Computed values

With DFT-HSE06, we obtain for Rb2LiAgThO4 (Cm) an a-axis lattice constant of 13.21 Å, a b-axis length of 3.698 Å, a c-axis length of 7.971 Å, a crystallographic density Dx of 6.000 g/cm³, an average nearest-neighbor distance of 2.233 Å and a cell angle beta (conventional cell) of 124.2 deg.